First-principles data

r2SCAN+rVV10 shifted to the HSE06 gap predicts that Cs2Te2 in Pbam has a refractive index for 589 nm light polarised parallel to the a-axis of 2.71, a refractive index along the b axis at 589 nm of 3.11 and a refractive index n in the crystallographic c direction at λ = 589 nm of 2.18.

r2SCAN shifted to the HSE06 gap predicts that WSiO5 in C2/c has a refractive index along a* (λ = 589 nm) of 2.10, a refractive index along the b axis at 589 nm of 2.10 and a refractive index n in the crystallographic c direction at λ = 589 nm of 2.29.

r2SCAN shifted to the HSE06 gap+SOC predicts that KAg2BiCl6 in R3 has an ordinary index n_o at 589 nm (E ⊥ c) of 2.04 and a refractive index n in the crystallographic c direction at λ = 589 nm of 2.00.

r2SCAN+rVV10 shifted to the HSE06 gap predicts that Re2NS2Cl11 in C2/c has a refractive index along the b axis at 589 nm of 2.23, a n (λ = 589 nm, E at 25° to c) of 2.43 and an index of refraction at 589 nm along a principal axis tilted 42° from a of 2.70.

r2SCAN shifted to the HSE06 gap predicts that CuAlTeSe in I2_12_12_1 has a refractive index for 589 nm light polarised parallel to the a-axis of 2.96, a refractive index along the b axis at 589 nm of 2.96 and a refractive index n in the crystallographic c direction at λ = 589 nm of 2.99.

r2SCAN+U shifted to the HSE06 gap predicts that Cu3MnV4O14 in P1 has a RI at 589 nm (vibration direction 46° from b) of 2.17, a n (λ = 589 nm, E at 15° to c) of 2.94 and an index of refraction at 589 nm along a principal axis tilted 41° from a of 3.76.

r2SCAN shifted to the HSE06 gap gives PbZrO3 in R-3c an ordinary index n_o at 589 nm (E ⊥ c) of 2.48 and a refractive index n in the crystallographic c direction at λ = 589 nm of 2.45. As measured, PbZrO3 (Pbam) has a refractive index of 2.2 (at 589 nm, greatest principal value).

r2SCAN shifted to the HSE06 gap gives RbVOF4 in P2_1/c an index of refraction at 589 nm along a principal axis tilted 23° from a of 1.61, a refractive index along the b axis at 589 nm of 1.64 and a n (λ = 589 nm, E at 18° to c) of 1.70.